Computed values

[DFT (PBEsol)] Au12CuIn3 in Amm2, neutral nitrogen in an interstitial position (N_{i}), 32-site supercell: D(E) averaged from about 0.4 eV below to about 0.4 eV above E_F = 0.304 states/eV per atom
[DFT (PBEsol)] CrTiTaC3 in Cm: D(E) averaged from about 0.4 eV below to about 0.4 eV above E_F = 0.359 states/eV per atom, largest on-site spin moment = 1.023 Bohr magnetons
[rMS-RPBEl] 211 MAX phase Ta2AlC, manganese replacing tantalum (Mn_{Ta}), 1 of 16 replaced (remark: doubtful: the run may have ended in a false, metastable or unconverged electronic or spin state): D(E) averaged from about 0.4 eV below to about 0.4 eV above E_F = 0.383 states/eV per atom, total spin magnetic moment of the cell = 0.001 Bohr magnetons, largest on-site spin moment = 0.000 Bohr magnetons
[vdW-DF2] ZrNbMo in Imma: D(E) averaged from about 0.4 eV below to about 0.4 eV above E_F = 1.077 states/eV per atom
[DFT (PBEsol)] Pt5Ni3Ge7Si in Pm: D(E) averaged from about 0.4 eV below to about 0.4 eV above E_F = 0.313 states/eV per atom
[DFT (r2SCAN)] Hg2CuTi-type Mn2CoGa, molybdenum replacing manganese (Mo_{Mn}) (next to 4 Co and 4 Mn), 1 of 16 replaced: D(E) averaged from about 0.4 eV below to about 0.4 eV above E_F = 0.384 states/eV per atom, spin polarisation in the vicinity of the Fermi level = 18.73 %, total spin magnetic moment of the cell = 63 Bohr magnetons, largest on-site spin moment = 3.803 Bohr magnetons
[DFT (PBEsol)] SrPdSb in P63/mmc, (11-20) slab, t_film = 11.2 Å: D(E) averaged from about 0.4 eV below to about 0.4 eV above E_F = 0.807 states/eV per atom
[DFT (r2SCAN)] Sr3Pd4Bi2Sb2 in P-3m1, neutral missing palladium atom (v_{Pd}) (8-fold site), 44-site supercell: D(E) averaged from about 0.4 eV below to about 0.4 eV above E_F = 0.385 states/eV per atom
[MS2] Si3CSn2 in Cm, neutral missing silicon atom (v_{Si}) (site 3 of 3), 36-site supercell: D(E) averaged from about 0.4 eV below to about 0.4 eV above E_F = 0.193 states/eV per atom
[DFT (r2SCAN)] PtZn7 in Fm-3m: D(E) averaged from about 0.4 eV below to about 0.4 eV above E_F = 0.224 states/eV per atom
[HSEsol] TiNiAl5 in Cm: D(E) averaged from about 0.4 eV below to about 0.4 eV above E_F = 0.363 states/eV per atom
[r²SCAN+SOC] Ca2Pt4CuGe3 in P-4m2, neutral missing calcium atom (v_{Ca}), 30-site supercell: D(E) averaged from about 0.4 eV below to about 0.4 eV above E_F = 0.465 states/eV per atom
[DFT (PBEsol)] SnGe11 in Pm: D(E) averaged from about 0.4 eV below to about 0.4 eV above E_F = 0.069 states/eV per atom
[HSEsol] Mg2Co2Ge in P4/mbm: D(E) averaged from about 0.4 eV below to about 0.4 eV above E_F = 0.278 states/eV per atom, spin polarisation in the vicinity of the Fermi level = -11.89 %, largest on-site spin moment = 1.787 Bohr magnetons
[DFT (r2SCAN)] Pd7BiAs2 in Fmmm: D(E) averaged from about 0.4 eV below to about 0.4 eV above E_F = 0.442 states/eV per atom
[hybrid DFT (HSE06)] Pt2GeSi in Pmc21: D(E) averaged from about 0.4 eV below to about 0.4 eV above E_F = 0.202 states/eV per atom
[hybrid DFT (HSE06)] ordered SrAg2Sn0.5Ge1.5 in P-4m2, neutral missing germanium atom (v_{Ge}) (5-fold site), 30-site supercell: D(E) averaged from about 0.4 eV below to about 0.4 eV above E_F = 0.372 states/eV per atom
[r²SCAN+rVV10] W2VSnS8 in Cm, molybdenum replacing tungsten (Mo_{W}) (site 1 of 2), 1 of 4 replaced: D(E) averaged from about 0.4 eV below to about 0.4 eV above E_F = 0.429 states/eV per atom
[r²SCAN+SOC] Y3Fe4Si4 in I-42m, scandium replacing yttrium (Sc_{Y}), 1 of 9 replaced: D(E) averaged from about 0.4 eV below to about 0.4 eV above E_F = 0.810 states/eV per atom
[DFT (PBEsol)] Sr4CaB3N6 in Im-3m, oxygen replacing nitrogen (O_{N}), 1 of 12 replaced: D(E) averaged from about 0.4 eV below to about 0.4 eV above E_F = 0.151 states/eV per atom
[HISS] h-TiAl2, copper replacing aluminum (Cu_{Al}) (site 3 of 3), 1 of 24 replaced: D(E) averaged from about 0.4 eV below to about 0.4 eV above E_F = 0.320 states/eV per atom
[r²SCAN+rVV10] MgFeBi2O6 in R3, antimony replacing bismuth (Sb_{Bi}) (site 2 of 2), 1 of 8 replaced: D(E) averaged from about 0.4 eV below to about 0.4 eV above E_F = 0.095 states/eV per atom, spin polarisation in the vicinity of the Fermi level = 94.59 %, total spin magnetic moment of the cell = 18 Bohr magnetons, largest on-site spin moment = 3.962 Bohr magnetons
[hybrid DFT (HSE06)] Ta5BGe3 in P63/mcm, neutral missing tantalum atom (v_{Ta}) (8-fold site), 36-site supercell: D(E) averaged from about 0.4 eV below to about 0.4 eV above E_F = 0.328 states/eV per atom
[r²SCAN+SOC] YRh4Si2 in P42/mnm, neutral missing yttrium atom (v_{Y}), 28-site supercell: D(E) averaged from about 0.4 eV below to about 0.4 eV above E_F = 0.689 states/eV per atom
[DFT (r2SCAN)] Sr6AgCu in P-31c, palladium replacing silver (Pd_{Ag}), 1 of 4 replaced: D(E) averaged from about 0.4 eV below to about 0.4 eV above E_F = 0.861 states/eV per atom
[HISS] Pt2NiCu5 in Pbam: D(E) averaged from about 0.4 eV below to about 0.4 eV above E_F = 0.328 states/eV per atom
[EV93] Pt2AgTe3 in P-3m1, neutral interstitial platinum (Pt_{i}), 36-site supercell (remark: doubtful: the average over energy may be far from the value at the Fermi level itself, and can even change the other way): D(E) averaged from about 0.4 eV below to about 0.4 eV above E_F = 0.284 states/eV per atom
[DFT (r2SCAN)] ZrMoCN in P3, niobium replacing zirconium (Nb_{Zr}) (3-fold site), 1 of 9 replaced: D(E) averaged from about 0.4 eV below to about 0.4 eV above E_F = 0.404 states/eV per atom
[r²SCAN+rVV10] CaLaPt2Ni6B2 in P6/mmm, neutral calcium-on-platinum antisite (Ca_{Pt}), 36-site supercell (remark: doubtful: the average over energy may be far from the value at the Fermi level itself, and can even change the other way): D(E) averaged from about 0.4 eV below to about 0.4 eV above E_F = 0.375 states/eV per atom
[r²SCAN+rVV10] Mg3In in P63/mmc, germanium replacing indium (Ge_{In}), 1 of 12 replaced: D(E) averaged from about 0.4 eV below to about 0.4 eV above E_F = 0.402 states/eV per atom
[v2-sregTM] Ca2Pd3AgSb4 in P-4m2, neutral missing antimony atom (v_{Sb}) (site 1 of 3), 30-site supercell: D(E) averaged from about 0.4 eV below to about 0.4 eV above E_F = 0.437 states/eV per atom
[rev-vdW-DF2] MgY6Ru5 in Immm: D(E) averaged from about 0.4 eV below to about 0.4 eV above E_F = 0.639 states/eV per atom